Simulation summary

At the PET-OMat-S (machine-learned potential) level, TiMnRhGe (space group F-43m) shows a cell volume per atom of 13.4 A^3/atom.
At the GW (G0W0@HSE06) level, tetragonal RbLi2F3 (space group I4/mmm, no. 139) shows a calculated minimum direct band gap of 12.12 eV.
According to rMS-RPBEl, trigonal SrSWO6 (space group P3, no. 143) has a hole effective mass (harmonic mean over directions) of 4.454 mₑ.
At the PBEsol level, SrSiO3 (space group Pm-3m) (+1.5% uniaxial strain along [110]) shows a calculated VBM–CBM gap of 2.82 eV.
At the r2SCAN level, monoclinic AgHgPS4 (space group Pc, no. 7) shows an ε_s of 13.2.
At the rMS-RPBEl level, rhombohedral Ag3TaS3Se (space group R3m, no. 160) shows a ΔE_f of -0.43 eV/atom.
According to PBEsol, rhombohedral Sc6YGaO12 (space group R-3, no. 148) has a G_H of 75.03 GPa, a modulus of elasticity (Hill average) of 197.4 GPa, an elastic constant C11 of 290.6 GPa, an elastic constant C12 of 105.4 GPa, an elastic constant C13 of 143.2 GPa and an elastic constant C33 of 242.5 GPa.
According to LDA (VWN), WPdPt (space group Cmcm) has a DOS near E_F (about ±0.2 eV) of 0.633 states/eV per atom.
At the PBEsol level, orthorhombic In4NAs3 (space group Pmm2, no. 25) (remark: without LO-TO splitting) shows a highest-frequency Γ mode without LO–TO splitting of 471 cm^-1.
According to CAM-B3LYP, tetragonal AgIn4AlSe8 (space group P-42m, no. 111) has a calculated VBM–CBM gap of 3.90 eV.
At the r2SCAN level, cubic Rh3Au (space group Pm-3m, no. 221) shows a cell volume per atom of 14.8 A^3/atom.
At the AK13 level, rhombohedral Li2LuO6Br (space group R-3, no. 148) (under an applied pressure of 8 GPa) shows a calculated VBM–CBM gap of 2.35 eV.
At the HSE06+D3 level, trigonal beryllium sulfide (BeS) (space group P-3m1, no. 164) (fixed BeSe cell) shows a calculated VBM–CBM gap of 4.66 eV. Experiment gives unstrained BeS (F-43m) a band gap of 5.5 eV.
At the AM05 level, tetragonal In2AlN3 (space group I-4m2, no. 119) (under biaxial strain of +1.5% in the (001) plane, other dimensions fixed) shows a calculated minimum direct band gap of 0.437 eV.
According to r2SCAN, monoclinic BaSrMgB2S6 (space group Cm, no. 8) (remark: doubtful: the cell and its end members may not have kept one structure) has a mixing energy relative to Ba2MgB2S6 and Sr2MgB2S6 in the C2/m structure of 2.819 meV atom⁻¹.
According to r2SCAN, tetragonal Cu2CdTiS4 (space group I-42m, no. 121) (-1.5% axial strain along [100] at fixed cross-section) has a total energy per atom referenced to zero strain of 1.408 meV atom⁻¹ and a σ (uniaxial, tension positive) of -1.508 GPa.